## Zr₂Ga (space group P6₃/mmc), neutral zirconium-site vacancy (V_{Zr}) (14-fold site), 36-atom supercell, Ga-rich conditions
r2SCAN+SOC results
remark: doubtful: it includes the strain energy of another functional's geometry
energy of formation: 0.38 eV

## HgZnTe₂ (space group Pna2₁), (100) face, 7.7 Å thick
HISS results
E_vac − E_CBM: 3.67 eV

## NbW₃Se₅Te₃ (space group P3m1), phosphorus replacing selenium (P_{Se}) (site 3 of 5), 1 out of 15
rVV10 results
substitution energy: 0.93 eV

## Hg₃STe₂ (space group Imm2), (010) face, 13.4 Å thick
LDA results
E_vac − E_CBM: 5.01 eV

## MgY2Sc (space group P4/mmm), (110) surface, 7.4 Å film
optPBE-vdW results
computed energy gap: 0.00 eV

## MgLa2SiO6 (space group I4/m), (100) surface, 10.7 Å film
PBEsol+D3(BJ) results
remark: doubtful: it includes the strain energy of another functional's geometry
γ_surf: 1.78 J m-2

## Cs₂MoOF₅ (space group I4mm), (100) face, 9.7 Å thick
HSEsol results
largest local spin magnetic moment μ_spin: 0.528 μ_B

## HfZr₃P₄ (space group P3m1), neutral phosphorus-site vacancy (V_{P}) (site 2 of 4), periodic cell with 32 atoms
AM05 results
density of electronic states g(E) within roughly 0.4 eV on either side of the Fermi level: 0.365 states/eV per atom

## ZrTiTe4 (space group P2/m), neutral Zr-on-Ti antisite, 24-atom cell, from the pure elements
LDA results
energy of formation: -0.59 eV

## NaAcFeH₆ (space group P3m1), neutral hydrogen-site vacancy (V_{H}) (site 2 of 2), periodic cell with 27 atoms
rSCAN results
cell spin magnetic moment: 1 μ_B
largest local spin magnetic moment μ_spin: 0.566 μ_B

## Mo2C (space group Pnnm), (110) surface, 10.4 Å film
HISS results
density of electronic states g(E) within roughly 0.2 eV on either side of the Fermi level: 0.434 states/eV per atom

## Y₂Sc₂BiTe₃ (space group Cmmm)
AM05 results
remark: doubtful: it includes the strain energy of another functional's geometry
mixing energy relative to Sc₄BiTe₃ and Y₄BiTe₃ in the Cmmm structure: 22.14 meV per atom

## Au3SnBi3 (space group R-3), (0001) surface, 11.3 Å film
PBEsol+D3(BJ) results
remark: doubtful: it includes the strain energy of another functional's geometry
γ_surf: 1.02 J m-2

## Y₃ScRh₄Te₄ (space group P-43m)
mBEEF results
computed energy gap: 0.47 eV

## Mg₃S₂Se (space group Cc), neutral sulfur-site vacancy (V_{S}) (site 1 of 2), periodic cell with 72 atoms
r2SCAN results
computed widest band gap in the vicinity of the Fermi level: 2.591 eV
computed E_LUMO − E_HOMO: 2.591 eV

## ThCr2Si2-type SmCo₂Si₂, (101) face, 3.6 Å thick
SOGGA results
remark: doubtful
net spin moment: 1.13 μB per atom